Calculated properties

gaseous Mo(CO)2(PH3), name: dicarbonyl(phosphine)molybdenum; binary-encounter-Bethe (BEB) theory on Hartree-Fock orbitals with an ωB97M-V threshold (remark: not checked against measurements; Hartree-Fock's electronic state may differ from DFT's); total electron-impact ionization cross section at 50 eV 16.3 Å²; total electron-impact ionization cross section at 70 eV 17.0 Å²; total electron-impact ionization cross section at 100 eV 16.5 Å²; total electron-impact ionization cross section at 200 eV 13.2 Å²; total electron-impact ionization cross section at 500 eV 7.80 Å²; total electron-impact ionization cross section at 1000 eV 4.74 Å²